Calculated properties

r²SCAN+rVV10 run on Pm-3m BaMoO3(100) on Cmcm ZrSi2(010) finished: interface separation energy = 3.14 J m-2, shortest interatomic distance across the interface = 2.09 Å
r²SCAN+rVV10 run on Ba2PdF6(100) on top of Ge(100) finished: interface separation energy = 0.870 J m-2, shortest interatomic distance across the interface = 1.92 Å, interfacial dipole = 0.00546 eV
r²SCAN+rVV10 run on La2Si2O7(011) on top of Si(110) finished: interface separation energy = 0.978 J m-2, shortest interatomic distance across the interface = 1.71 Å, interfacial dipole = -3.02 eV
r²SCAN+rVV10 run on YZn(110) on top of Y5Si3(10-10), lattice match 2 finished: interface separation energy = 2.43 J m-2, shortest interatomic distance across the interface = 2.66 Å, contact potential difference Φ(YZn) − Φ(Y5Si3) = 0.738 eV
r²SCAN+rVV10 run on Ba2ZnO3(001) on top of tetragonal BaTiO3(100) finished: interface separation energy = 2.44 J m-2, shortest interatomic distance across the interface = 1.82 Å, interfacial dipole = -2.80 eV
r²SCAN+rVV10 run on Ba2SnO4(001) on top of SrSe(100) finished: interface separation energy = 0.381 J m-2, shortest interatomic distance across the interface = 2.52 Å, interfacial dipole = -1.09 eV
r²SCAN+rVV10 run on Cu2CdGeS4(010) on top of Ge2Sb2Te5(0001) finished: interface separation energy = 0.278 J m-2, shortest interatomic distance across the interface = 3.48 Å, interfacial dipole = 0.0872 eV
r²SCAN+rVV10 run on TlErS2(0001) on top of GaAs(111)A, lattice match 2 finished: interface separation energy = 0.307 J m-2, shortest interatomic distance across the interface = 2.84 Å, interfacial dipole = -0.219 eV
r²SCAN+rVV10 run on ThNi2(10-11) on top of BeSe(100) (remark: this method failed a lab check: work of separation) finished: interface separation energy = 1.96 J m-2
r²SCAN+rVV10 run on Mg(0001) on top of MgB4(001) (remark: this method failed a lab check: work of separation) finished: interface separation energy = 2.03 J m-2
r²SCAN+rVV10 run on Fm-3m Cs2TeBr6(111) on F-43m GaAs(111)A, fit 2 finished: interface separation energy = 0.417 J m-2, shortest interatomic distance across the interface = 2.88 Å, interfacial dipole = -0.576 eV
r²SCAN+rVV10 run on SrZnF4(001) on top of PbSb2O6(10-12) finished: interface separation energy = 1.09 J m-2, shortest interatomic distance across the interface = 2.04 Å, interfacial dipole = -0.822 eV
r²SCAN+rVV10 run on AlP(110) on top of PbO(100) finished: interface separation energy = 0.290 J m-2, shortest interatomic distance across the interface = 3.45 Å, interfacial dipole = 0.272 eV
r²SCAN+rVV10 run on Ag(110) on top of tetragonal HfO2(100), lattice match 2 (remark: this method failed a lab check: work of separation) finished: interface separation energy = 0.903 J m-2
r²SCAN+rVV10 run on Pnma PdSi(011) on R-3m Ge4As2Te7(0001) (remark: this method failed a lab check: work of separation) finished: interface separation energy = 0.794 J m-2
r²SCAN+rVV10 run on BeTe(110) on top of RuAs2(001), lattice match 2 finished: interface separation energy = 1.03 J m-2, shortest interatomic distance across the interface = 2.24 Å, interfacial dipole = 0.0549 eV
r²SCAN+rVV10 run on Cu(111) on top of TbZn(111) finished: interface separation energy = 2.94 J m-2, shortest interatomic distance across the interface = 2.44 Å, contact potential difference Φ(Cu) − Φ(TbZn) = 1.10 eV
r²SCAN+rVV10 run on Ca2SnO4(010) on top of K2HgO2(001) finished: interface separation energy = 0.651 J m-2, shortest interatomic distance across the interface = 2.07 Å, interfacial dipole = 3.13 eV
r²SCAN+rVV10 run on NaBr(100) on top of AgBr(100) finished: interface separation energy = 0.565 J m-2, shortest interatomic distance across the interface = 2.93 Å, interfacial dipole = -0.509 eV
r²SCAN+rVV10 run on CaF2(110)/Sb(0001) interface (remark: this method failed a lab check: a work of adhesion's change between two substrates) finished: work of interfacial separation per unit area = 0.270 J m-2, W_adh (upper limit 2 × metal surface energy) = 0.266 J m-2, Young contact angle θY = 96.5 degrees
r²SCAN+rVV10 run on ZnTe(110) on top of Cu2SnS3(010) finished: interface separation energy = 0.495 J m-2, shortest interatomic distance across the interface = 2.38 Å, interfacial dipole = -0.212 eV
r²SCAN+rVV10 run on LaScO3(100)/In(101) interface (remark: this method failed a lab check: a work of adhesion's change between two substrates) finished: work of interfacial separation per unit area = 0.830 J m-2, W_adh (upper limit 2 × metal surface energy) = 0.833 J m-2, Young contact angle θY = 52.2 degrees
r²SCAN+rVV10 run on P63/mmc NbSe2(0001) on Fd-3m Si(110), fit 3 (remark: this method failed a lab check: work of separation) finished: interface separation energy = 0.905 J m-2
r²SCAN+rVV10 run on Na2O(110) on top of BeTe(110) finished: interface separation energy = 1.83 J m-2, shortest interatomic distance across the interface = 1.49 Å, interfacial dipole = -3.26 eV